Simulation summary

formula, system, method, remark, density of states at the Fermi level in cation plane 1 [per eV per cation], density of states at the Fermi level in cation plane 2 [per eV per cation], density of states at the Fermi level in cation plane 3 [per eV per cation], density of states at the Fermi level in cation plane 4 [per eV per cation], density of states at the Fermi level in cation plane 5 [per eV per cation], density of states at the Fermi level in cation plane 6 [per eV per cation]
Pt(111)/wz-Al0.67Sc0.33N(0001)/Pt(111) heterostructure under short-circuit conditions, "8 cation planes thick, ordered alloy with zigzag chains of the rarer cation, fcc Pt strained to fit the film, abrupt single-domain model, with 2/3 N added for each outermost cation at its top interface, polarized away from the top interface, planes counted from the interface that the polarization points away from", r²SCAN+rVV10, not checked against measurements; an electrode reconstructed, 0.012, 0.0018, 0.00030, 9.4e-05, 0.00036, 0.00077
short-circuited Ru(0001)/Hf0.5Zr0.5O2(111)/Ru(0001) capacitor with a polar Pca2_1 film, "6 cation planes thick, ordered alloy, hcp Ru strained to fit the film, abrupt single-domain model, polarization counted from cubic fluorite, with Si in place of all the outermost cations at its top interface, polarized toward the top interface, planes counted from the interface that the polarization points away from", r²SCAN+rVV10, not checked against measurements; the film became distorted at an interface, 0.081, 0.0046, 0.00021, 5.7e-05, 0.0012, 0.011